Simulation summary

Calculations on ZrSn2S4Se2 (Cm) (under biaxial strain of +1.5% in the (010) plane, other dimensions fixed) with r2SCAN+D3(BJ) yield an average nearest-neighbor distance of 2.586 Å, a shortest Se–neighbor distance in the first coordination shell of 2.654 Å and a distance from selenium to the furthest atom in its first coordination sphere of 2.829 Å. With HSE06, we obtain for chalcostibite CuSbS2 (under biaxial strain of -2.4% in the (001) plane, other dimensions fixed) an average nearest-neighbor distance of 2.329 Å, a shortest Cu–neighbor distance in the first coordination shell of 2.290 Å and a distance from copper to the furthest atom in its first coordination sphere of 2.312 Å. With r2SCAN, we obtain for Rh2Pd3 (I4/mmm) (fixed Rh2Ni3 cell) an average nearest-neighbor distance of 2.558 Å and an average Pd-site bond length (12 nearest neighbors) of 2.579 Å. With PBEsol, we obtain for CaAuAs (P63mc) (fixed CaAuSb cell) an average nearest-neighbor distance of 2.864 Å and an average As-site bond length (3 nearest neighbors) of 2.707 Å. Calculations on Ti4SiCN2 (Pmm2) (on the lattice of Mo4SiCN2) with PBEsol yield an average nearest-neighbor distance of 2.131 Å and an average Ti-site bond length (6 nearest neighbors) of 2.236 Å. With r2SCAN, we obtain for BaTa2F6 (P-31m) (fixed BaV2F6 cell) an average nearest-neighbor distance of 2.292 Å and an average Ta-site bond length (6 nearest neighbors) of 2.240 Å. Calculations on HfNbRuZn (I4/mmm) (+1.12% shear strain between [001] and [110]) with r2SCAN yield an average nearest-neighbor distance of 2.755 Å, a shortest Ru–neighbor distance in the first coordination shell of 2.735 Å and a distance from ruthenium to the furthest atom in its first coordination sphere of 2.769 Å. With HSE06, we obtain for CdHfF6 (Fm-3m) (fixed ZnHfF6 cell) an average nearest-neighbor distance of 1.952 Å and an average Cd-site bond length (6 nearest neighbors) of 2.093 Å. Calculations on LaYPtCu (Amm2) (fixed LaYPtPd cell) with r2SCAN yield an average nearest-neighbor distance of 2.909 Å and an average Cu-site bond length (9 nearest neighbors) of 2.999 Å. Calculations on RhRuAl2 (Fm-3m) (fixed RhCoAl2 cell) with r2SCAN yield an average nearest-neighbor distance of 2.519 Å and an average Ru-site bond length (8 nearest neighbors) of 2.519 Å. With r2SCAN, we obtain for Ag2PbSe2Te (Cmc21) (fixed Ag2SnSe2Te cell) an average nearest-neighbor distance of 2.637 Å and an average Pb-site bond length (4 nearest neighbors) of 2.773 Å. Calculations on Mg2LaCdP3 (P63/mmc) (fixed Mg2LaZnP3 cell) with r2SCAN yield an average nearest-neighbor distance of 2.576 Å and an average Cd-site bond length (3 nearest neighbors) of 2.384 Å. With r2SCAN, we obtain for delta-HfN (applied [110]–[001] shear of +5.4%) an average nearest-neighbor distance of 2.263 Å, a shortest Hf–neighbor distance in the first coordination shell of 2.263 Å and a distance from hafnium to the furthest atom in its first coordination sphere of 2.264 Å. Calculations on Hf2Ru (P4/mmm) (fixed Ta2Ru cell) with r2SCAN yield an average nearest-neighbor distance of 2.744 Å and an average Hf-site bond length (8 nearest neighbors) of 2.809 Å. With r2SCAN, we obtain for Au3AgZn4 (R-3m) (applied [0001]–[11-20] shear of +1.12%) an average nearest-neighbor distance of 2.690 Å, a shortest Zn–neighbor distance in the first coordination shell of 2.677 Å and a distance from zinc to the furthest atom in its first coordination sphere of 3.163 Å. With r2SCAN, we obtain for MgHg3S2Se2 (R3m) (fixed MgCd3S2Se2 cell) an average nearest-neighbor distance of 2.562 Å and an average Hg-site bond length (4 nearest neighbors) of 2.603 Å. Calculations on InAl2BAs4 (Amm2) (fixed InAl2BP4 cell) with r2SCAN yield an average nearest-neighbor distance of 2.223 Å and a first-shell ⟨d⟩ at the As site of 2.297 Å. Calculations on ordered Sn0.25Si0.75 (P3m1) (under biaxial strain of +1.5% in the (0001) plane, other dimensions fixed) with r2SCAN yield an average nearest-neighbor distance of 2.441 Å, a shortest Sn–neighbor distance in the first coordination shell of 2.551 Å and a distance from tin to the furthest atom in its first coordination sphere of 2.620 Å. Calculations on KLaSn2O6 (C2/m) (fixed KLaTi2O6 cell) with r2SCAN yield an average nearest-neighbor distance of 2.029 Å and an average Sn-site bond length (5 nearest neighbors) of 1.994 Å. With r2SCAN, we obtain for LaBiO2Se (P21/m) (+3% uniaxial deformation along [001], cell otherwise fixed) an average nearest-neighbor distance of 2.498 Å, a shortest La–neighbor distance in the first coordination shell of 2.422 Å and a distance from lanthanum to the furthest atom in its first coordination sphere of 2.452 Å. Calculations on Ca3MgN (Pm-3m) (on the lattice of Sr3MgN) with r2SCAN yield an average nearest-neighbor distance of 2.902 Å and an average Ca-site bond length (2 nearest neighbors) of 2.680 Å. Calculations on Al2TeSe4 (I4/m) (-3% uniaxial deformation along [110], cell otherwise fixed) with r2SCAN yield an average nearest-neighbor distance of 2.470 Å, a shortest Te–neighbor distance in the first coordination shell of 2.830 Å and a distance from tellurium to the furthest atom in its first coordination sphere of 2.837 Å. With PBEsol, we obtain for SrMg2O3 (Immm) (on the lattice of BaMg2O3) an average nearest-neighbor distance of 2.165 Å and an average Sr-site bond length (8 nearest neighbors) of 2.785 Å. With r2SCAN, we obtain for A-La2O3 (+2% uniaxial deformation along [1-100], cell otherwise fixed) an average nearest-neighbor distance of 2.452 Å, a shortest O–neighbor distance in the first coordination shell of 2.383 Å and a distance from oxygen to the furthest atom in its first coordination sphere of 2.779 Å. With r2SCAN, we obtain for Y2In2AlN5 (R-3m) (applied [0001]–[11-20] shear of +3%) an average nearest-neighbor distance of 2.271 Å, a shortest Al–neighbor distance in the first coordination shell of 2.173 Å and a distance from aluminum to the furthest atom in its first coordination sphere of 2.249 Å. With r2SCAN, we obtain for In2AlN3 (P3m1) (-1.5% uniaxial strain along [0001], other dimensions held) an average nearest-neighbor distance of 2.007 Å, a shortest In–neighbor distance in the first coordination shell of 2.109 Å and a distance from indium to the furthest atom in its first coordination sphere of 2.169 Å. With HSE06, we obtain for trirutile MgTa2O6 (+1.6% uniaxial deformation along [110], cell otherwise fixed) an average nearest-neighbor distance of 1.990 Å, a shortest Mg–neighbor distance in the first coordination shell of 2.083 Å and a distance from magnesium to the furthest atom in its first coordination sphere of 2.140 Å. Calculations on Na2CdZn3AlGaSe8 (P1) (fixed Na2CdZn3AlGaS8 cell) with PBEsol yield an average nearest-neighbor distance of 2.400 Å and a first-shell ⟨d⟩ at the Se site of 2.459 Å. With r2SCAN, we obtain for ZrVB4 (P6/mmm) (fixed TaVB4 cell) an average nearest-neighbor distance of 1.961 Å and an average Zr-site bond length (12 nearest neighbors) of 2.463 Å. Calculations on La2Sc2InN5 (R3m) (fixed Y2Sc2InN5 cell) with r2SCAN yield an average nearest-neighbor distance of 2.306 Å and an average La-site bond length (6 nearest neighbors) of 2.474 Å. Calculations on Ga3AlBP5 (Imm2) (fixed Ga3AlBAs5 cell) with r2SCAN yield an average nearest-neighbor distance of 2.365 Å and an average P-site bond length (4 nearest neighbors) of 2.387 Å. With r2SCAN, we obtain for InTe (Fm-3m) (under biaxial strain of +2.4% in the (111) plane, other dimensions fixed) an average nearest-neighbor distance of 3.164 Å, a shortest In–neighbor distance in the first coordination shell of 3.164 Å and a distance from indium to the furthest atom in its first coordination sphere of 3.164 Å.